interstitial nitrogen at the coincidence-lattice interface between Si-terminated CoSi2(111) and Si-terminated 3C-SiC(111), interfacial solute density of one atom per 1.10 nm², 9:13 surface cells in coincidence at 13.9°, SiC side strained by 1.5% and 1.5% / r2SCAN (remark: not checked against measurements; an idealized interface, with no sites tried inside the SiC; includes a transfer of charge that parted faces wouldn't have) / E_seg^FS, interstitial solute from bulk CoSi2 to the SiC fracture surface (negative = bound) -2.68 eV